Computed values

Q: What does HSE06 give for a Mn<sub>Hf</sub> center in HfO<sub>4</sub>Si (I4<sub>1</sub>/amd) (charge 0, spin 3/2, about C2v symmetry, nucleus: Mn with 6 O at 1.91 to 2.11 Å, part of the defect and with the most spin) (remark: transition-metal guests' couplings missed their lab check; the orbital term is left out, and may be large)?
A: The lowest-magnitude ⁵⁵Mn principal HFCC A<sub>ii</sub> is -130 MHz, the ⁵⁵Mn principal hyperfine coupling constant of intermediate magnitude is -144 MHz, the ⁵⁵Mn principal hyperfine coupling constant (largest in magnitude) is -149 MHz and the core-polarization contribution to the ⁵⁵Mn isotropic hyperfine constant is -273 MHz.